LDA gives BiSbS3 in R3m a volume per atom of 24 Å³ per atom. MACE-MPA-0 (machine-learned potential) predicts that CaHfMoO6 in P312 (remark: without LO-TO splitting) has a top zone-centre optical mode of 701 cm-1. PBE predicts that InAgSi2O6 in I-42m has a volume per atom of 9 Å³ per atom. PBEsol predicts that Ru2Ni6GeSi3 in Pm has a calculated band-gap energy of 0.0 eV. PBEsol+U predicts that HgSO4 in F-43m has a frequency of the lowest Γ-point optical mode (negative values denote imaginary frequencies) of -146.6 cm-1 and an average electronic part of the relative permittivity of 2.330. PBE gives Si3Ge2C3 in Cmm2 a longest C bond length in the first coordination shell of 2.083 angstrom. PBE predicts that Ge3Si3N8 in Cc has a smallest first-neighbour distance of nitrogen of 1.729 angstrom and a longest N bond length in the first coordination shell of 1.882 angstrom. HSE06@PBE predicts that Zn2SSe in P-4m2 (P-4m2 order with 33% unlike pairs) has a calculated band-gap energy of 2.7 eV.